DFT results

| compound | case | functional | remark | ΔΔE_ads vs. clean surface (positive = weaker binding) [eV] |
|---|---|---|---|---|
| CH₂CH₂OH adsorbate on Ru(0001) predosed with 1.3 cod per square nanometre | 1.59 nm² cell, cod: 1,5-cyclooctadiene | optB88-vdW//rev-vdW-DF2 | the same calculation in rev-vdW-DF2 missed its lab check on clean surfaces; the clean surface's cell may differ in width | 0.21 |
| CH3OH adsorbed on Rh(111) precovered with 1.9 (EtCp) per nm² | 1.57 nm² cell | rev-vdW-DF2 | this method missed its lab check on clean surfaces; the clean surface's cell may differ in width; it binds differently on the clean surface | 0.06 |